First-principles data

Compound & Symmetry & Case & Functional & (PF/τ)_max (300 K) [×10¹⁰ W/(m K² s)] & (PF/τ)_max (600 K) [×10¹⁰ W/(m K² s)] & (PF/τ)_max (900 K) [×10¹⁰ W/(m K² s)] \\
\hline
KNaSe & Pnma & holes in the valence band & HSE06 + SOC & 7.6 & 15 & 19 \\